Computed values

| compound | system | theory | remark | ΔE(∞), reactants and products each at infinite separation [eV] |
|---|---|---|---|---|
| a Si dangling bond (backed by two Si and one Ge) near the interface of SiO2 on Si0.5Ge0.5(001) strained to Si | 0.8 Å into the Si0.5Ge0.5 from interface 2, total charge 0, reaction: Si• + HCl → Si-Cl + H | r²SCAN+rVV10 | one path at one site in one model; not checked against measurements | 0.92 |
| Ga DB (Sb_2O back-bonded) near Al2O3/GaSb(001) with Ga termination | 0.2 Å into the GaSb from interface 1, the upper cation-terminated (001) face of GaSb against Al2O3, total charge 0, reaction: Ga• + HF → Ga-F + H | HSE06 | one path at one site in one model; an end point may not be fully relaxed; not checked against measurements | 0.79 |
| Si dangling bond (back-bonded to two Ge and one O) near the HfO2/SiO2/Si0.75Ge0.25(001) interface with Si0.75Ge0.25 strained to Si | 0.4 Å into the Si0.75Ge0.25 from interface 4, the lower (001) face of Si0.75Ge0.25 against SiO2, total charge 0, reaction: Si• + HCl → Si-Cl + H | HSE06 | one path at one site in one model; not checked against measurements | 0.20 |
| N dangling bond (backed by two Si) near the interface of Si3N4 on GaN(1-100) | 3.4 Å into the amorphous Si3N4 from interface 2, total charge 0, reaction: N• + H2 → N-H + H | RPBE | one path at one site in one model; not checked against measurements | 0.12 |
| •Si≡O_3 centre near the polar-face 4H-SiC/SiO2 interface | 4.6 Å into the amorphous SiO2 from interface 1, the Si face, (0001), of 4H-SiC against SiO2, total charge 0, reaction: Si• + HF → Si-F + H | LC-ωPBE | one path at one site in one model; an end point may not be fully relaxed; not checked against measurements | -1.01 |
| SiO2 on strained Si0.75Ge0.25(001), lattice-matched in-plane to Si | Si dangling bond (backed by two Si and one Ge, a centre of the Pb family) near the interface, 0.9 Å into the Si0.75Ge0.25 from interface 1, total charge 0, reaction: Si• + HF → Si-F + H | LC-ωPBE | one path at one site in one model; not checked against measurements | 0.16 |
| Si4O5N2/Si(001) | Si dangling bond (backed by three Si, a centre of the Pb family) near the interface, 0.9 Å into the Si from interface 1, total charge 0, reaction: Si• + H2 → Si-H + H | HISS | one path at one site in one model; the same calculation in HSE06 missed its lab check | 1.30 |
| threefold-coordinated Si atom bonded to two Si and one O, close to the HfO2/Si(001) interface | 0.4 Å into the Si from interface 1, the upper (001) face of Si against HfO2, total charge 0, reaction: Si• + HF → Si-F + H | RPBE | one path at one site in one model; an end point may not be fully relaxed; not checked against measurements | 0.18 |